Calculated properties

[BLYP] Hf₂NiGe₂ (space group C2/m) (remark: doubtful: it includes the strain energy of another functional's geometry): formation energy = -0.48 eV atom⁻¹